formula & system & theory & remark & ⁶⁷Zn NMR quadrupolar coupling parameter C_Q [MHz] & electric-field-gradient (EFG) asymmetry η \\
\hline
InGaZnO$_4$ (amorphous, low density, 5.24 g/cm³) & Zn atom (bonded to 4 O; 2.78 Å from the defect) at an O vacancy (charge +2; the missing O was bonded to 1 Ga and 3 Zn; nearest metals Zn at 1.8 Å, Ga at 2.0 Å, Zn at 2.8 Å, Zn at 2.8 Å and In at 3.5 Å) & r2SCAN & such values missed their lab check; a learned potential made the glass; includes a lasting rearrangement of the glass & -45.4 & 0.70 \\